compound; symmetry; system; theory; remark; result
Rb₂TeCl₄I₂; I4/m; -; HSE06; -; calculated electronic band gap 2.74 eV
Eu₂H₃Cl; P3̄m1; neutral missing Eu atom (v_Eu), cell size N_atoms = 24; PBEsol+SOC; doubtful; "net spin magnetisation per cell 46.72 Bohr magnetons; maximum spin magnetic moment on a single atom 6.454 Bohr magnetons; maximum absolute local orbital moment 0.538 Bohr magnetons"
PtTe; P6₃/mmc; -; r2SCAN; -; DOS within ~0.4 eV of E_F 0.527 states/eV per atom
MgLaYAg; P4mm; -; PBEsol; -; formation energy from the elements -0.18 eV per atom
SrAl₂Ge₂; Fmmm; -; PBEsol; -; incompressibility 52 GPa
Ag₆Cu; Fmmm; -; GFN1-xTB (tight binding); -; atomic volume 18.1 Å^3/atom
CoPd2; C2/m; -; MEAM (force field); -; atomic volume 13.6 Å^3/atom
InAl4As3Sb2; C2; (100) surface, 18.8 Å film; r2SCAN; -; surface energy per unit area 1.22 J/m^2
wurtzite BP; -; substitutional Cl impurity at the P site (Cl_P), substitution level 1/36; HSE06; -; substitutional energy 5.61 eV
TaW₄Ir₅; P4/mmm; (110) facet, thickness t = 5.9 Å; v2-sregTM; -; DOS within ~0.2 eV of E_F 0.961 states/eV per atom
Sr₈Pd₅Au; I4̄; -; r2SCAN; -; DOS within ~0.4 eV of E_F 0.434 states/eV per atom
HfZn₃AlGa₂; C2/m; -; r2SCAN; -; incompressibility 88 GPa
Ba₄ZnIn₂; I4/mmm; substitutional Ga impurity at the Zn site (Ga_Zn), substitution level 1/4; r²SCAN+SOC; -; DOS within ~0.4 eV of E_F 0.870 states/eV per atom
Mg₈Rh₂Au; C2/m; -; HSE06; -; DOS within ~0.4 eV of E_F 0.288 states/eV per atom
Sn₆SiO₈; I4̄m2; substitutional Ru impurity at the Sn site (Ru_Sn), substitution level 1/12; SevenNet-l3i5 (machine-learned potential); -; substitutional energy 3.43 eV
In₂Al₄As₃Sb₃; P3m1; substitutional Sn impurity at the Sb site (Sn_Sb) (site 3 of 3), substitution level 1/12; MACE-MPA-0+D3(BJ) (machine-learned potential); -; substitutional energy 0.51 eV